1. hexagonal GaS, two-dimensional structure, 4 layers: LDA CBM depth below vacuum 4.07 eV
2. rock-salt InN, Pb substitutional on In (PbIn), 1 in 16: PW91 DOS within ~0.4 eV of EF 0.067 states/eV per atom
3. (0001) Fe3Ni2 surface (R-3m), 8.1 Å film: r2SCAN (remark: doubtful: it includes the strain energy of another functional's geometry) surface energy 2.34 J/m²
4. Ru2CoNi (Pmmm): PBEsol cell volume per atom 11.9 Å³/atom
5. (11-20) ScTlSe2 surface (R-3m), 5.9 Å film: PBEsol CBM depth below vacuum 3.88 eV
6. (001) Cu3Al surface (Pmmn), 13.7 Å film: PBE DOS within ~0.2 eV of EF 0.305 states/eV per atom
7. Hf2TiS6 (C2/m): PBE+D3(BJ) cell volume per atom 20.4 Å³/atom
8. (11-20) MnFe3 surface (P-6m2), 7.3 Å film: PW91 (remark: doubtful: it includes the strain energy of another functional's geometry) surface energy 3.92 J/m²
9. LuAlO3 (R-3c): PBE (remark: doubtful) calculated band-gap energy 5.06 eV
10. (001) ScAg2 surface (I4/mmm), 17.9 Å film: PBE work function φ 4.40 eV
11. Bi3SbSeTe5 (Cm), two-dimensional structure, 1 layer: optB88-vdW (remark: doubtful) CBM depth below vacuum 4.33 eV
12. (111) bcc Fe surface (Im-3m), 6.6 Å film: MEAM (force field) surface energy 2.58 J/m² [measured: Fe (Im-3m): mean surface energy 2.1 J/m² (generally measured just below the melting point)]
13. (110) GaP surface, 3.8 Å film: r2SCAN E_vac − E_VBM 5.79 eV [measured: ionisation energy 5.98 eV (single crystal, (110) face, 1x1 surface)]
14. HfZrSe4 (C2/m), two-dimensional structure, 1 layer: rev-vdW-DF2 CBM depth below vacuum 5.31 eV
15. ZrTa5C6 (P-3m1), neutral vacancy on the Ta sublattice (VTa) (site 1 of 3), 36-atom cell: PBE DOS within ~0.4 eV of EF 0.284 states/eV per atom
16. AuCu3-type YIn3 (Pm-3m), neutral antisite In on the Y sublattice (InY), 32-atom cell, In-rich: AM05 (remark: doubtful: it includes the strain energy of another functional's geometry) defect formation energy 0.86 eV
17. (110) SmCd surface (Pm-3m), 5.5 Å film: PBE work function φ 2.99 eV
18. (11-20) Cd2AsCl surface (R3m), 4.4 Å film: PBE+D3(BJ) CBM depth below vacuum 3.50 eV
19. Ta6InPb (Pm-3), neutral Pb vacancy, 32-atom cell, from the pure elements: PBE defect formation energy 2.56 eV
20. AlN (F-43m): HSEsol calculated band-gap energy 4.49 eV [measured: band gap 5.4 eV (zincblende, indirect)]
21. Na2PbO2 (P212121), (010) surface, 13.5 Å film: PBEsol CBM depth below vacuum 1.84 eV
22. Ga3Al4P7 (R3m), Zn substituting for Ga (site 3 of 3), 1 in 9: LDA (remark: doubtful: it includes the strain energy of another functional's geometry) substitution energy E_sub 1.25 eV
23. Rb4MoSe3S (R3m): PBE (remark: doubtful) CBM effective mass 0.99 mₑ
24. (11-20) InGaAsSb surface (P3m1), 8.6 Å film: vdW-DF-cx E_vac − E_VBM 4.84 eV
25. (100) NaMnP surface (P4/nmm), 7.5 Å film: PBE average distance from each atom to its closest neighbor 2.504 Å, vertical distance between the film's topmost and bottommost nuclei 6.143 Å, shortest nearest-neighbor distance 2.248 Å
26. WMoSi4 (C2/m): PET-MAD-S 1.6 (machine-learned potential) (remark: without LO-TO splitting) ω_max(Γ) 435 1/cm
27. Nb2CN (P3m1): PBE formation energy -0.39 eV per atom
28. chalcopyrite AgGaS2 (I-42d), (110) surface, 7.9 Å film: HSE06@PBE E_vac − E_VBM 6.74 eV
29. Nb3As (Pm-3n), Ge substitutional on As (GeAs), 12.5% Ge: PBEsol DOS within ~0.4 eV of EF 0.768 states/eV per atom
30. InGa2Al3N6 (Pm), As substitutional on N (AsN) (next to 1 Al, 1 Ga and 2 In), 1 in 12: HSEsol calculated largest gap near EF 0.876 eV, calculated energy gap between occupied and unoccupied states 0.876 eV
31. La2TeI2 (R-3m), two-dimensional structure, 2 layers: PBE+D3(BJ) cleaving energy 0.26 J/m²
32. Hf2Zr2CN3 (R3m): PBE DOS within ~0.4 eV of EF 0.285 states/eV per atom